According to r2SCAN, NaAgGa2Se4 (I-4) (remark: doubtful: the cell and its end members may not have kept one structure) has an energy relative to the composition-weighted average of AgGaSe2 and NaGaSe2 in their I-42d forms of 13.40 meV/atom.